Computed values

Formula & System & Theory & Remark & Result \\
\hline
diamond (Fd-3m) with Sn on 1.56% of the C sites (2.8×10²¹ cm⁻³) & periodic array of neutral dopants, at the undoped r2SCAN lattice, no spin-orbit coupling & LAK on r2SCAN geometries & not checked against measurements & rms electron–defect scattering matrix element of the dopant multiplied by supercell volume Ω, for q = 0.88 Å⁻¹ at 0.00 eV from the conduction band edge 25 eV Å³ \\
heavily doped InGaZnO₄ (R3m) in which 1.4×10²¹ tantalum atoms per cm³ replace 11.1% of the gallium atoms & ordered uncharged dopants of point symmetry m, crystal with separate gallium and zinc layers, r2SCAN-optimized lattice of the undoped material, spin-orbit effects ignored & r2SCAN & not checked against measurements; another form is close in energy, and other methods may prefer it & rms electron–defect scattering matrix element of the dopant multiplied by supercell volume Ω, for q = 0.73 Å⁻¹ at 1.51 eV from the conduction band edge 56 eV Å³ \\
heavily doped InGaZnO₄ (R3m) in which 1.4×10²¹ rhenium atoms per cm³ replace 11.1% of the indium atoms & crystal with separate Ga and Zn layers, neutral dopants in a periodic supercell, undoped r2SCAN lattice parameters, without SOC & LAK on r2SCAN geometries & not checked against measurements & rms electron–defect scattering matrix element of the dopant multiplied by supercell volume Ω, for q = 0.73 Å⁻¹ at 1.51 eV from the conduction band edge 33 eV Å³ \\
Se-substituted 2H-WS₂ (P63/mmc, 2.08% of S replaced, N_Se = 7.7×10²⁰ cm⁻³) & ordered uncharged dopants in a bulk layered crystal, r2SCAN+rVV10-optimized lattice of the undoped material, spin-orbit effects ignored & LAK on r2SCAN+rVV10 geometries & not checked against measurements & rms electron–defect scattering matrix element of the dopant multiplied by supercell volume Ω, for q = 0.66 Å⁻¹ at 0.00 eV from the conduction band edge 6 eV Å³ \\